Simulation summary

Within r²SCAN, ScInSe<sub>2</sub> in R-3m is found to have a r2SCAN high-frequency relative permittivity of 10.81.

Ba<sub>2</sub>PBr in R-3m was studied in r²SCAN+rVV10, where its net magnetization equals 0.0 μ_B/atom.

Ca₂AsBr in R3̄m, no. 166 was studied in r²SCAN+rVV10, where its bulk modulus B equals 37 GPa.

Zn2GeS4 in I-42m was studied in r²SCAN, where its crystal density equals 3.70 g/cm3, its decomposition energy ΔE<sub>d</sub> (compound minus competing phases) equals 7 meV per atom and its cohesive energy per atom equals 3.39 eV per atom.

Within r²SCAN+rVV10, chalcopyrite AgGaS<sub>2</sub> is found to have a ΔE<sub>f</sub> of -0.6 eV per atom. Experimentally, it has a formation enthalpy of -302.8 kJ/mol (298 K, EMF).

Within r²SCAN, BaAg2Sn2 in I4/mmm is found to have a crystal density of 7.25 g/cm3, a decomposition energy ΔE<sub>d</sub> (compound minus competing phases) of -13 meV per atom, a cohesive energy per atom of 3.29 eV per atom and a N(E<sub>F</sub>) of 0.35 per eV per atom. When it is measured, the density is 7.47 g/cm³ (ThCr2Si2 type, X-ray density, X-ray diffraction).

Ba<sub>2</sub>PCl in R-3m was studied in r²SCAN+rVV10, where its crystal density equals 4.07 g/cm3 and its cohesive energy per atom equals 4.32 eV per atom. Measurements on it find a density of 4.01 g/cm³ (anti-α-NaFeO2 type).

Within r²SCAN, chalcopyrite CuAlS<sub>2</sub> in I-42d is found to have a ΔE<sub>f</sub> of -1.0 eV per atom.